DFT results

- In-Zn-O in the amorphous phase (In:Zn at. ratio 5:1), O atom (bonded to 4 In; 3.77 Å from the defect) at interstitial H (charge -1; as H on metal; nearest metals In at 1.7 Å, In at 2.5 Å, In at 3.1 Å, In at 3.3 Å and In at 3.4 Å): LAK on r2SCAN geometries (remark: such values missed their lab check; a learned potential made the glass; usually not the lowest form at this charge; includes a lasting rearrangement of the glass) ¹⁷O QCC (C_Q) 1.65 MHz
- amorphous Ga-Zn oxide (Ga:Zn = 2:1), O atom (bonded to 2 Ga and 1 Zn; 2.87 Å from the defect) at an O vacancy with one H 2.5 Å away (charge -1; as H on metal; the missing O was bonded to 2 Ga and 2 Zn; the metals nearest to the vacant site are Zn at 1.6 Å, Ga at 2.1 Å, Ga at 2.2 Å, Zn at 2.4 Å and Ga at 3.6 Å): LAK on r2SCAN geometries (remark: such values missed their lab check; a learned potential made the glass; metals trap two of the electrons) ¹⁷O QCC (C_Q) 3.91 MHz
- Ga-Zn-O in the amorphous phase (Ga:Zn at. ratio 5:1), O atom (bonded to 3 Ga; 2.82 Å from the defect) at an O vacancy (charge 0; the missing O was bonded to 2 Ga and 1 Zn; nearest metals Ga at 1.4 Å, Ga at 1.6 Å, Zn at 2.3 Å, Ga at 2.8 Å and Ga at 3.2 Å): LAK on r2SCAN geometries (remark: such values missed their lab check; a learned potential made the glass) ¹⁷O QCC (C_Q) 4.89 MHz
- amorphous InGaZnO_x (In/Ga/Zn molar ratio 1/4/1), O atom (bonded to 2 In and 2 Ga; to 1 In and 2 Ga without the defect; 3.11 Å from the defect) at interstitial H (charge -1; as H on metal; nearest metals Ga at 1.8 Å, In at 1.9 Å, Ga at 2.8 Å, Ga at 3.0 Å and Zn at 3.2 Å): LAK on r2SCAN geometries (remark: such values missed their lab check; a learned potential made the glass; usually not the lowest form at this charge) ¹⁷O QCC (C_Q) 2.90 MHz
- amorphous InGaZnO_x (In/Ga/Zn molar ratio 2/1/3), O atom (bonded to 2 In and 2 Ga; 3.26 Å from the defect) at an O vacancy holding one H (charge -1; as H on metal; the missing O was bonded to 1 In and 3 Zn; nearest metals Zn at 2.0 Å, Zn at 2.2 Å, In at 2.2 Å, Zn at 2.4 Å and Zn at 3.2 Å): HSE06 on r2SCAN geometries (remark: such values missed their lab check; a learned potential made the glass; it may ionize in a larger cell; metals trap two of the electrons, and in HSE06 such forms are almost never as stable as charge +1) ¹⁷O QCC (C_Q) 3.18 MHz
- In-Ga-O in the amorphous phase (In:Ga at. ratio 1:5), O atom (bonded to 3 Ga; 1.87 Å from the defect) at interstitial H (charge -1; as a hydroxyl; nearest metals Ga at 2.5 Å, Ga at 2.5 Å, Ga at 2.6 Å, Ga at 2.6 Å and Ga at 3.0 Å): r2SCAN (remark: such values missed their lab check; a learned potential made the glass; metals trap two of the electrons, and in HSE06 such forms are almost never as stable as charge +1) ¹⁷O QCC (C_Q) 3.53 MHz, electric-field-gradient (EFG) asymmetry η 0.46
- In-Ga-O in the amorphous phase (In:Ga at. ratio 2:1), O atom (bonded to 3 In and 1 Ga; 2.60 Å from the defect) at an O vacancy holding one H (charge +1; as H on metal; the missing O was bonded to 4 In; nearest metals In at 2.0 Å, In at 2.3 Å, In at 2.4 Å, In at 2.5 Å and In at 3.3 Å): r2SCAN (remark: such values missed their lab check; a learned potential made the glass; includes a lasting rearrangement of the glass) ¹⁷O QCC (C_Q) -2.62 MHz, electric-field-gradient (EFG) asymmetry η 0.89
- amorphous Ga2O3, O atom (bonded to 3 Ga; 3.05 Å from the defect) at an O vacancy holding one H (charge -1; as H on metal; the missing O was bonded to 3 Ga; nearest metals Ga at 1.7 Å, Ga at 1.7 Å, Ga at 2.0 Å, Ga at 3.3 Å and Ga at 3.3 Å): LAK on r2SCAN geometries (remark: such values missed their lab check; a learned potential made the glass; metals trap two of the electrons) ¹⁷O QCC (C_Q) 6.00 MHz
- amorphous InGaZnO_x (In/Ga/Zn molar ratio 3/1/1), O atom (bonded to 3 In and 1 Ga; 3.68 Å from the defect) at an O vacancy holding one H (charge -1; as H on metal; the missing O was bonded to 2 In and 2 Zn; nearest metals Zn at 1.7 Å, In at 1.9 Å, Zn at 2.2 Å, In at 2.4 Å and Zn at 3.3 Å): HSE06 on r2SCAN geometries (remark: such values missed their lab check; a learned potential made the glass; it may ionize in a larger cell; metals trap two of the electrons, and in HSE06 such forms are almost never as stable as charge +1) ¹⁷O QCC (C_Q) -3.84 MHz
- amorphous In-Ga-Zn oxide (In:Ga:Zn = 1:3:2), O atom (bonded to 1 Ga and 2 Zn; to 1 In, 1 Ga and 2 Zn without the defect; 2.73 Å from the defect) at an O vacancy with one H 2.2 Å away (charge -1; as H on metal; the missing O was bonded to 3 Ga; the metals nearest to the vacant site are Ga at 1.6 Å, Ga at 1.6 Å, Ga at 2.5 Å, Ga at 3.2 Å and Ga at 3.3 Å): LAK on r2SCAN geometries (remark: such values missed their lab check; a learned potential made the glass; metals trap two of the electrons, and in HSE06 such forms are almost never as stable as charge +1) ¹⁷O QCC (C_Q) -2.39 MHz
- amorphous In-Ga-Zn oxide (In:Ga:Zn = 5:1:3), O atom (bonded to 2 In, 1 Ga and 1 Zn; 3.16 Å from the defect) at an O vacancy holding two H (charge 0; as two H on metals; the missing O was bonded to 2 In, 1 Ga and 1 Zn; nearest metals Zn at 2.1 Å, Ga at 2.1 Å, In at 2.2 Å, In at 2.3 Å and In at 3.4 Å): LAK on r2SCAN geometries (remark: such values missed their lab check; a learned potential made the glass) ¹⁷O QCC (C_Q) 3.36 MHz
- amorphous InGaZnO_x (In/Ga/Zn molar ratio 10/1/1), O atom (bonded to 4 In; to 3 In and 1 Ga without the defect; 3.35 Å from the defect) at an O vacancy (charge 0; the missing O was bonded to 3 In and 1 Ga; nearest metals Ga at 1.5 Å, In at 2.2 Å, In at 2.2 Å, In at 2.8 Å and In at 3.6 Å): HSE06 on r2SCAN geometries (remark: such values missed their lab check; a learned potential made the glass; the structure isn't a minimum in HSE06; includes a lasting rearrangement of the glass) ¹⁷O QCC (C_Q) 2.29 MHz